Simulation summary

## FeMn3P4 (Pm, no. 6)
MACE-MPA-0 (machine-learned potential) results
mean atomic volume: 11.3 Å³/atom

## Sr2SI2 (Ibam, no. 72)
MACE-MPA-0 (machine-learned potential) results
mean atomic volume: 40.2 Å³/atom

## AlIn2As3 (P3m1, no. 156), -2% uniaxial strain along [1-100]
PET-MAD-S 1.6 (machine-learned potential) results
mean atomic volume: 26.3 Å³/atom

## MoGeSi (I4mm, no. 107), +2.4% biaxial strain in the (001) plane
PET-OMat-S (machine-learned potential) results
mean atomic volume: 15.0 Å³/atom